Task: estimate the r2SCAN+rVV10 result for the etch step F2(g) → F (on a further Si) + F (on the site's own Si), with the surface's Ge-Si and Si-Ge parted (the first reaction of F2 near the Si-Si back bond of (*Ge)(*Si)SiF2; once the site has reacted with 1 F2) on F/Si$_{0.5}$Ge$_{0.5}$(100)-(2×1) at a coverage of one F on each dimer atom (at a site with one Si that starts bonded to F at 1.59, F at 1.59, Si at 2.34 and Ge at 2.38 Å, 1.22 nm² cell) (remark: one random arrangement of the alloy; the saddle may be that of another motion; so low a frequency is only rough).
Answer: lower limit of the transition-state imaginary vibrational frequency 65 cm^-1